Calculated properties

cubic metallic rhodium (Rh) in Fm-3m, no. 225, tin impurity atom on the (111) facet, tin coverage of one atom per 8.0 Å of step, on unreconstructed vicinal (332) with terraces of width 12.3 Å and close-packed B steps exposing triangular microfacets; DFT (PBEsol) (remark: the same calculation in r2SCAN+rVV10 missed its lab check); E_terrace − E_step (total energies at the most stable site of each kind, positive if the step is preferred): 0.42 eV; shift in step-edge energy per unit length for terrace-to-step transfer of tin: -52 meV/Å; log₁₀ of the step/terrace Boltzmann population ratio per site at 25 °C (lowest-energy site of each, dilute limit): 7.1; log₁₀ of the step/terrace Boltzmann population ratio per site at 200 °C (lowest-energy site of each, dilute limit): 4.5; log₁₀ of the step/terrace Boltzmann population ratio per site at 400 °C (lowest-energy site of each, dilute limit): 3.1
orthorhombic molybdenum hemicarbide (Mo2C) in Pbcn, no. 60, Rh dissolved, Δμ_i ≤ 0 and vacancy E_f ≥ 0 as the only bounds on the rich limits, no limits from other compounds; optB86b-vdW on r2SCAN geometries (remark: the same calculation in r2SCAN missed its lab check); activation energy for Mo-vacancy-mediated diffusion at equilibrium under Mo-rich conditions, referenced to the most stable site: 5.14 eV; equilibrium activation energy for diffusion by the Mo vacancy mechanism, relative to its most stable site (C-rich limit): 4.86 eV
bromellite (beryllium monoxide), Li–Li complex (Li_Be–Li_Be), ground-state structure at each charge state q; DFT (r2SCAN) (remark: not checked against measurements); minimum principal component of the elastic dipole tensor for q = 0 (positive = expansive): 4.4 eV; middle principal value of the elastic dipole tensor P_ij at q = 0 (positive = expands the crystal): 20.0 eV; maximum eigenvalue of the elastic dipole tensor P_ij for q = 0 (positive = expansive): 23.2 eV
F-43m phase of BAs with Ge-for-As substitution at 3.12% of the As positions (doping level 1.1×10²¹ cm⁻³), periodic dopants in charge state q = 0, undoped lattice parameters from r2SCAN, w/o SOC; DFT (r2SCAN) (remark: the same calculation in HSE06 missed its lab check); Drude effective mass for an equal density of holes in the rigid bands of the undoped host: 0.347 m_e; unscreened plasma energy of the undoped host in the rigid-band approximation at the same hole concentration: 2.13 eV
the Σ3 (111)[1-10] symmetric tilt grain boundary in fcc Au, pulled along its normal at 0 K with the lateral lattice held, 12-site bicrystal 2.9 Å across at its narrowest with boundaries 14 Å apart, 450 eV cutoff; DFT (r2SCAN) (remark: a rearranged structure's, as it gave way in part first, so it may depend much on the loading steps); mean lateral stress at the peak normal stress (tension positive): 11.3 GPa; shear stress τ on the boundary plane at maximum σ_n: 0.4 GPa
aqueous cleavage of the Si-Si bond of SiH2(NH2)-SiH3 (a cluster model of silicon-rich nitride) by water, associative pathway in pure water, 3 extra explicit H2O; ωB97M-V/SMD//B3LYP-D4 (remark: this method missed its lab check); electronic energy of the exit-channel complex relative to the separated-reactant asymptote: -161.2 kJ mol⁻¹
α-cristobalite SiO2(101) surface with 4.9 single silanol groups/nm², reaction Mg-O-H* + Ti(OMe)4 → Mg-O-Ti(OMe)3* + MeOH (next cycle's ligand exchange; following O-H* + MgCp2 → O-Mg(C5H5)* + CpH and then O-Mg(C5H5)* + H2O → O-Mg(OH)* + CpH; the grafted Mg is bonded to two O and one OH of the surface), cell area 1.63 nm²; transition-state theory on RPBE//r2SCAN+rVV10 (remark: r2SCAN+rVV10 missed its lab check on barriers; the starting surface has a lower form); log10 of the rate constant (s⁻¹) for reaction from the adsorbed state at 100 °C: 4.1; log10 of the rate constant (s⁻¹) for reaction from the adsorbed state at 200 °C: 5.9; log10 of the rate constant (s⁻¹) for reaction from the adsorbed state at 300 °C: 7.1; log10 of the rate constant (s⁻¹) for reaction from the adsorbed state at 400 °C: 7.9
gallium mononitride (GaN), Au in an interstitial position, charge 0, spin 1/2, about C1 symmetry, nucleus: N with 4 Ga at 1.93 to 1.98 Å, 3.08 Å from the atom with the most spin; r2SCAN on HSE06 geometries (remark: the sign means little, as η is near 1); ¹⁴N nuclear quadrupole coupling constant: -0.47 MHz
amorphous In-Ga-Zn oxide (In:Ga:Zn = 2:3:1), O atom (neighbours Ga at 1.83 Å (which has 4 O), Ga at 1.84 Å (4 O), Zn at 2.06 Å (4 O)), defect-free, quenched sample 1, 1 eV broadening, energy scale calibrated to ZnO's measured peak; r2SCAN with a full core hole (remark: not checked against measurements; a learned potential made the glass); σ_peak (O K-edge absorption, 1st of 2 peaks): 1.23 Mb; O K-edge XAS intensity at the top of peak 2 of 2 (as a cross section): 1.11 Mb
H-terminated Si(001)-(2×1), reaction Si(SiH3)4(g) + H* → Si(SiH3)3* + SiH4(g) (exchange with a surface group; the two bonds swap partners) at a surface Si atom, cell area 2.36 nm²; r2SCAN+rVV10 (remark: not checked against measurements); pre-reaction adsorption energy (negative = energetically favorable): -0.53 eV; reaction energy from separated reactants to separated products: -0.54 eV; net energy change for adsorption plus surface reaction, starting from separated reactants and excluding product desorption: -0.56 eV; desorption energy E_des of the gaseous product: 0.03 eV
outward migration of atomic carbon at the aluminum-terminated (110) surface of Al3Ta, 1.4 C nm⁻², initial state: lowest-energy site 2.15–5 Å deep, final state: lowest-energy site ≤ 2.15 Å deep; rev-vdW-DF2 (remark: not checked against measurements; a whole plane shifted sideways, so it may depend on the slab's size; a lower route may have been missed); overall electronic energy barrier (w/o ZPVE): 2.16 eV; ΔE_ZPE (transition state minus initial state): -0.04 eV; prefactor of the rate constant at 300 °C: 1e+13 s⁻¹
Al(CH3CH(CH2)CH3)3 adsorbed on Al/Ni-terminated NiAl(110) precovered with 3.0 (EtCp) per nm², supercell area of 1.64 nm²; r2SCAN+rVV10//rev-vdW-DF2 (remark: the same calculation in rev-vdW-DF2 missed its lab check on clean surfaces; an adsorbed state may be short-lived; it binds differently on the clean surface); change in adsorption energy relative to the clean surface (positive = weaker binding): 0.43 eV
free-standing Hf0.5Zr0.5O2 slab (parent phase: monoclinic P21/c, orientation: (111), cation layers: 5), Hf planes alternating with Zr planes, NH3 coverage: 3 per 49 Å² cell on each face; PBEsol on r2SCAN+rVV10 geometries (remark: not checked against measurements; sensitive to the arrangement of H); absolute value of the vacuum-level discontinuity across the film: 0.01 eV
interstitial H near the interfaces of Hf0.5Zr0.5O2 on an interfacial SiO2 layer on Si(001), 1.7 Å into amorphous SiO2 from interface 2, the first SiO2/Hf0.5Zr0.5O2 interface, bonded to 1 O at charge +1 and to 2 Hf at charge -1; TASK (remark: one site in one model; its depth differs with its charge; the same calculation in HSE06 missed its lab check); trap energy E_T − E_V for the +1/-1 transition, referenced to the Si valence band: 0.17 eV
amorphous In-Ga-Zn oxide (In:Ga:Zn = 1:3:2), O vacancy with one H 2.4 Å away (charge 0; as H on metal; the missing O was bonded to 2 In, 1 Ga and 1 Zn; the metals nearest to the vacant site are In at 2.0 Å, In at 2.1 Å, Ga at 2.2 Å, Zn at 2.5 Å and Zn at 3.6 Å); hybrid DFT (HSE06) (remark: not checked against measurements; a learned potential made the glass); energy relative to the average of the two neighboring charge states (positive if this form is never stable): 0.89 eV
bare TiN(100), F atom (bonded to Ti of the surface) of the adsorbed product of the step WF6 → WF5* + F*, coverage 0.86 per nm²; PBEsol ΔSCF on r2SCAN+rVV10 geometries (remark: its lab check passed, but had no case like this; the program warned about the relaxation's electronic state; the product may have lower forms); BE(F 1s) relative to the Fermi edge with single-line experimental calibration: 683.89 eV